Within r2SCAN, Al1 Ga2 Ta1 (space group I-4m2, no. 119) is found to have a plasma energy ħω_p along a of 2.3 eV and a c-axis plasma frequency of 1.9 eV.
Within r2SCAN, As6 Ba1 O24 Zr4 (space group R-3, no. 148) is found to have a wavenumber of the highest-lying longitudinal polar phonon of 1027 cm^-1.
Electrons as charge carriers in Ge3 S1 Se2 (space group C2/m, no. 12) was studied in HSE06 + spin-orbit coupling, where its peak relaxation-time-normalized power factor at 300 K equals 13 ×10¹⁰ W/(m K² s), its peak relaxation-time-normalized power factor at 600 K equals 42 ×10¹⁰ W/(m K² s) and its peak relaxation-time-normalized power factor at 900 K equals 81 ×10¹⁰ W/(m K² s).
F1 Ga1 O4 S1 (space group C2/c, no. 15) (at a temperature of 300 K) was studied in r2SCAN, where its frequency ω at which the normalized cumulative κL reaches 50% equals 69 cm^-1 and its frequency ω at which the normalized cumulative κL reaches 90% equals 214 cm^-1.
Electrons in ScGaO3 (space group C2/c) was studied in HSE06 + spin-orbit coupling, where its thermoelectric power at 600 K and a carrier density of 1e+18 cm⁻³ equals -493 μV K⁻¹, its thermoelectric power at 600 K and a carrier density of 1e+19 cm⁻³ equals -298 μV K⁻¹, its thermoelectric power at 600 K and a carrier density of 1e+20 cm⁻³ equals -126 μV K⁻¹ and its thermoelectric power at 600 K and a carrier density of 1e+21 cm⁻³ equals -47 μV K⁻¹.
K1 Li1 O4 S1 (space group P31c, no. 159) was studied in r2SCAN, where its shortest S–O bond length equals 1.48 angstrom, its shortest Li–O bond length equals 1.90 angstrom and its shortest K–O bond length equals 2.84 angstrom.
Within r2SCAN, Al1 Mg1 Rh1 Zr1 (space group F-43m, no. 216) is found to have a frequency of the strongest IR mode of 160 cm^-1, a band strength A of the most intense IR absorption of 1825 km/mol, an IR intensity summed over all modes of 1963 km/mol and a wavenumber of the highest-lying longitudinal polar phonon of 339 cm^-1.
Cr1 In1 S4 Zn1 (space group Imma, no. 74) (at a temperature of 300 K) was studied in r2SCAN, where its a-axis lattice thermal conductivity equals 9.1 W/(m K), its phonon thermal conductivity along b equals 7.4 W/(m K) and its lattice thermal conductivity along the c axis equals 8.0 W/(m K).
Within r2SCAN+rVV10, Pa1 S4 Y1 (space group C2/m, no. 12) is found to have an average vibrational frequency of the yttrium atoms of 143 cm^-1, an average vibrational frequency of the protactinium atoms of 114 cm^-1 and an average vibrational frequency of the sulfur atoms of 231 cm^-1.
Within r2SCAN, Cu1 Ga5 S8 (space group P-42m, no. 111) (remark: signs depend on the cell's orientation) is found to have a r41^ion of 0.74 pm/V and a r63^ion of -0.05 pm/V.
The Sn 3d core level of L12 Pd₃Sn (space group Pm-3m, no. 221) (reference: white tin, in space group 141) was studied in r2SCAN, where its Fermi-level-referenced binding energy (BE) equals 485.16 eV, its core-level binding energy shift equals 0.26 eV, its core-level binding energy shift due to initial-state effects equals -0.13 eV and its final-state contribution to the CLS equals 0.39 eV.
Within r2SCAN, Ga2 S2 Se1 (space group Imm2, no. 44) is found to have an rms displacement u_rms of Ga along [100] at T = 298 K of 0.099 angstrom, an rms displacement of Ga along the b axis at 298 K of 0.104 angstrom, a root-mean-square displacement of gallium along the c axis at 298 K of 0.104 angstrom, an rms displacement u_rms of Se along [100] at T = 298 K of 0.137 angstrom, an rms displacement of Se along the b axis at 298 K of 0.104 angstrom and a root-mean-square displacement of selenium along the c axis at 298 K of 0.098 angstrom.
Ca2 Cd1 Sb2 (space group Pnma, no. 62) was studied in r2SCAN+rVV10, where its one-dimensional rms displacement of Ca atoms at 0 K equals 0.059 angstrom, its one-dimensional rms displacement of Cd atoms at 0 K equals 0.044 angstrom and its one-dimensional rms displacement of Sb atoms at 0 K equals 0.041 angstrom.
Within r2SCAN+rVV10, Ag1 Ba1 Gd1 S3 (space group Cmcm, no. 63) is found to have an rms displacement u_rms of Ag along [100] at T = 298 K of 0.113 angstrom, an rms displacement of Ag along the b axis at 298 K of 0.116 angstrom, a root-mean-square displacement of silver along the c axis at 298 K of 0.103 angstrom, an rms displacement u_rms of Ba along [100] at T = 298 K of 0.089 angstrom, an rms displacement of Ba along the b axis at 298 K of 0.095 angstrom and a root-mean-square displacement of barium along the c axis at 298 K of 0.140 angstrom.
Within r2SCAN, Ruddlesden-Popper Ba₂ZrO₄ (space group I4/mmm, no. 139) is found to have a pressure coefficient of the highest-frequency mode of 4.8 cm-1/GPa, a mode gamma of the highest-energy phonon of 1.05, a minimum of −∂ln ωi/∂ln V over modes with ωi ≥ 50 cm-1 of -0.16 and a bulk modulus of 116 GPa.
CrNbN (space group P4/nmm) was studied in r2SCAN, where its per cent change in a-axis length for a unit-cell volume change of 1 per cent equals 0.31 and its percent expansion of the c axis for 1% volume expansion equals 0.38.
Ag2 Al1 B1 S4 (space group I-4, no. 82) was studied in r2SCAN, where its centre wavenumber of the strongest Raman band equals 306 cm^-1, its integrated intensity of the strongest Raman line as a percentage of the total equals 31, its Raman efficiency of the strongest peak equals 350 ×10⁻⁹ per cm per sr, its sum of the scattering efficiencies of all Raman lines equals 1100 ×10⁻⁹ per cm per sr and its directionally averaged high-frequency permittivity equals 6.06.
Within r2SCAN, Ca2 Ir1 O6 Sn1 (space group P2₁/c, no. 14) is found to have an rms displacement u_rms of Ca along [100] at T = 298 K of 0.080 angstrom, an rms displacement of Ca along the b axis at 298 K of 0.075 angstrom, a root-mean-square displacement of calcium along the c axis at 298 K of 0.085 angstrom, an rms displacement u_rms of Sn along [100] at T = 298 K of 0.058 angstrom, an rms displacement of Sn along the b axis at 298 K of 0.056 angstrom and a root-mean-square displacement of tin along the c axis at 298 K of 0.058 angstrom.
O6 Rh1 Sr1 Te1 (space group P312, no. 149) was studied in r2SCAN and HSE06, where its ion-clamped dielectric constant equals 4.10, its ε_ionic equals 5.81, its optical refractive index equals 2.03, its refractive index anisotropy (Δn) equals 0.414, its R (below Eg) equals 0.115 and its electronic part of the polarisability (αel) equals 15.4 Å³ per formula unit.
Within r2SCAN+rVV10, F2 O6 P2 Pt1 (space group P-3, no. 147) (at a temperature of 300 K) is found to have a frequency ω at which the normalized cumulative κL reaches 50% of 48 cm^-1 and a frequency ω at which the normalized cumulative κL reaches 90% of 111 cm^-1.
Within r2SCAN+U, NiCoGeO4 (space group Imma) (at 300 K) is found to have a κph of 29 W/(m K), a lattice thermal conductivity without isotope scattering of 29 W/(m K), a phonon thermal conductivity for a grain size of 100 nm of 13 W/(m K), a thermal diffusivity due to phonons of 9.4 mm²/s, an isochoric heat capacity Cv of 3.07 MJ/(m³ K) and an anharmonic phonon linewidth as a percentage of phonon frequency (weighted by heat capacity) of 1.2.
O6 Ta2 Zn1 (space group Imm2, no. 44) was studied in r2SCAN, where its average on-site harmonic force constant for zinc equals 135 N/m, its average on-site harmonic force constant for tantalum equals 479 N/m and its average on-site harmonic force constant for oxygen equals 229 N/m.
Within r2SCAN, Cu1 Mg1 O2 (space group Cmme, no. 67) (at a temperature of 300 K) is found to have an a-axis lattice thermal conductivity of 20 W/(m K), a phonon thermal conductivity along b of 20 W/(m K) and a lattice thermal conductivity along the c axis of 18 W/(m K).
In2 Li3 O12 P3 (space group R-3, no. 148) was studied in r2SCAN (remark: without LO-TO splitting), where its maximum zone-center phonon frequency (no LO-TO splitting) equals 1238 cm^-1.